When a sheet of AgP2F12 (P-1) (2-layer slab) is calculated with vdW-DF-cx, the computed bandgap energy is 0.00 eV.

We ran r2SCAN on a sheet of PtNb2Te6 (C2/m) (1 layer) and found that its computed bandgap energy is 0.00 eV.

When TiVO4 (I41md) is calculated with HSE06 (remark: doubtful), the computed bandgap energy is 1.76 eV.

When a (010)-oriented surface of Bi2SSe2 (Pnma) (slab thickness = 6.1 Å) is calculated with HSE12, the computed bandgap energy is 2.30 eV.

We ran HSE06 on Y2GaSi2 (Immm) and found that its computed bandgap energy is 0.00 eV.

We ran HSE06 on a (100)-oriented surface of PdF4 (Fdd2) (slab thickness = 13.8 Å) (remark: doubtful: the k-points may have missed a band edge, or a crossing of bands) and found that its computed bandgap energy is 1.64 eV.

When Ca3MgIn4 (P4/mmm) is calculated with r2SCAN, the computed bandgap energy is 0.00 eV.

When a (10-10)-oriented surface of ScMnGe (P-62m) (slab thickness = 11.3 Å) is calculated with HSE06, the computed bandgap energy is 0.00 eV.